crystal, space group, case, method, remark, result
NiSnSb, "R-3m, No. 166", -, rMS-RPBEl, -, electronic DOS in a window of about ±0.2 eV centered on the Fermi energy 0.523 states/eV per atom
TiWB2 (010), "Pmc2_1, No. 26", 4.5 Å film, HSE06, -, electronic DOS in a window of about ±0.2 eV centered on the Fermi energy 0.290 states/eV per atom
WCr (001), "P4/nmm, No. 129", 6.0 Å film, HSE06, -, electronic DOS in a window of about ±0.2 eV centered on the Fermi energy 0.767 states/eV per atom
InAuZrTe3, Cmcm, "(010) surface, 22.4 Å film", PBEsol, -, electronic DOS in a window of about ±0.2 eV centered on the Fermi energy 0.176 states/eV per atom
CsVSSe2, P-1, "(010) surface, 13.1 Å film", PBEsol, -, electronic DOS in a window of about ±0.2 eV centered on the Fermi energy 0.424 states/eV per atom; maximum site-projected spin moment 0.000 μB; spin polarization P close to the Fermi level -20.10 %
ScGe3 (001), "Cmcm, No. 63", 9.5 Å film, r²SCAN, -, electronic DOS in a window of about ±0.2 eV centered on the Fermi energy 0.458 states/eV per atom
Mg5Pd4Ni (101), "P4/mmm, No. 123", 11.8 Å film, PBEsol, doubtful, electronic DOS in a window of about ±0.2 eV centered on the Fermi energy 0.421 states/eV per atom
Cu7GaAl4, P-1, "(001) surface, 19.0 Å film", PBEsol, -, electronic DOS in a window of about ±0.2 eV centered on the Fermi energy 0.293 states/eV per atom
Hf2In5, P4/mbm, "(100) surface, 15.3 Å film", PBEsol, -, electronic DOS in a window of about ±0.2 eV centered on the Fermi energy 0.731 states/eV per atom
W2B (ditungsten boride), "I4/mcm, No. 140", "(101) slab, 3.6 Å film", r²SCAN, -, electronic DOS in a window of about ±0.2 eV centered on the Fermi energy 0.680 states/eV per atom
BaPdInSn2, I4mm, "(100) surface, 4.8 Å film", HISS, doubtful, electronic DOS in a window of about ±0.2 eV centered on the Fermi energy 0.324 states/eV per atom
YGa3Al2, P-3m1, "(10-10) surface, 15.7 Å film", HSE12, -, electronic DOS in a window of about ±0.2 eV centered on the Fermi energy 0.245 states/eV per atom